DFT results

Formula	System	Functional	Shortest adsorbate–surface C–Cu distance (C of the adsorbate, Cu of the surface) [angstrom]	Q<sub>Bader</sub>(adsorbate) [e]
clean (111) surface of copper	(1,3-cyclohexadiene)(methylcyclopentadienyl)iridium adsorbed, 0.88 nm² supercell	r2SCAN+rVV10	2.74	0.03